Simulation summary

* In₃Cu₅O₄ (Cm, No. 8), at 5 GPa: SevenNet-0 (machine-learned potential) (remark: doubtful: it relaxed to a cell whose proportions differ from the given one's by over 8%) volume 15.0 Å³ per atom
* InGaO₃ (R32, No. 155), (101̄0) in-plane biaxial strain of -1.5%: PBE static permittivity 15.2
* Ti2TaMoSe8 (Pmm2), +2.4% biaxial strain in the (010) plane: LDA volume 21.0 Å³ per atom
* SiBC (P6̄m2, No. 187): PET-OMat-S (machine-learned potential) volume 10.2 Å³ per atom
* Zn₃Al₂Ge₃N₈ (Cmm2, No. 35), at 7.5 GPa: PBEsol longest distance from N to its first shell of neighbours 2.135 Å, change in volume -3.922 %
* AuO₄I (I4̄2m, No. 121): revPBE+D3(BJ) density of states within about 0.2 eV of the Fermi level 0.287 states/eV per atom
* BeZn₄Se₅ (I4̄m2, No. 119): PET-OMAD-S (machine-learned potential) volume 21.2 Å³ per atom
* high quartz (SiO₂), +2% [0001] uniaxial strain, lateral dimensions fixed: GLLB-SC (remark: doubtful) hole mass (harmonic mean over directions) 3.971 m_e